First-principles data

| compound | case | method | remark | result |
|---|---|---|---|---|
| zircon-type hafnium orthosilicate | H_i-V_O complex, charge -2, spin 1/2, about C1 symmetry, nucleus: Hf with 1 H at 1.86 Å and 6 O at 2.20 to 2.64 Å, with the most spin | HSE | hardly checked against measurements for such a metal; the orbital term is left out, and may be large; the isotropic part lacks core polarization | isotropic hyperfine coupling constant of ¹⁷⁷Hf -41.5 MHz; axial hyperfine constant b of hafnium-177 with A∥ = a + 2b -9.26 MHz |
| amorphous SiO2 with one OH group to six Si (modelled as Si36O75H6) | reaction Si-O + NH3 → Si-NH2 + H-O of one molecule with one Si-O bond, at one 1.62 Å bond picked as typical, with the attacked Si bonded to 4 O, and the leaving O to 2 Si at an angle of 137° to the bond | transition-state theory on r2SCAN+rVV10 | not checked against measurements; the glass is a bond-switching model; no tunnelling or back reaction | log10 prefactor (s⁻¹, incl. ZPE term, 25 °C) 11.8; decadic logarithm of the rate coefficient in s⁻¹ for a molecule in the site neighbouring the bond at 400 °C -1.4; lg r at 400 °C (reaction frequency r per bond in s⁻¹, gas uptake equilibrated at 1 bar) -7.6; log10 prefactor (s⁻¹, incl. ZPE term, 400 °C) 11.6; decadic logarithm of the rate coefficient in s⁻¹ for a molecule in the site neighbouring the bond at 900 °C 4.1; lg r at 900 °C (reaction frequency r per bond in s⁻¹, gas uptake equilibrated at 1 bar) -2.3 |
| amorphous InGaZnO4 quenched at 270 K/ps | O atom (bonded to 1 In and 3 Zn; 3.99 Å from the defect) at interstitial H (charge -1; as a hydroxyl; nearest metals Zn at 2.4 Å, Ga at 2.4 Å, Ga at 2.8 Å, Ga at 3.4 Å and Ga at 3.6 Å) | r²SCAN | not checked against measurements; a learned potential made the glass; metals trap two of the electrons, and in HSE06 such forms are almost never as stable as charge +1; includes a lasting rearrangement of the glass; without the cell's charged background, about 0.2 eV higher per unit of positive charge; with the core hole its sign may differ | initial-state O 1s binding energy relative to the average for oxygen in the defect-free film 0.05 eV; O 1s binding energy shift in the initial-state approximation, relative to the same atom without the defect 0.09 eV |
| amorphous In-Ga-Zn oxide (In:Ga:Zn = 4:2:3) | O atom (neighbours Ga at 1.82 Å (which has 4 O), Ga at 1.96 Å (5 O), In at 2.09 Å (5 O)), defect-free, quenched sample 5 | LAK ΔSCF on r2SCAN geometries | not checked against measurements; a learned potential made the glass | O 1s binding energy relative to the average for oxygen in the defect-free film 0.23 eV |